DFT results

| formula | symmetry | case | method | result |
|---|---|---|---|---|
| B6As5Sb | Pm | - | MACE-MPA-0+D3(BJ) (machine-learned potential) | volume 14 Å³/atom |
| Ba3Ta2CrO9 | P-3m1 | uniaxially strained by -2% along [0001] | r2SCAN | theoretical band gap 0.0 eV |